First-principles data

Within DFT (LDA), VWZr2O8 in Cmmm is found to have a net magnetic moment μ of 0.24 Bohr magnetons per atom.
half-Heusler MnIrSb was studied in CHGNet 0.3.0 (machine-learned potential), where its V/N equals 19.4 Å³/atom.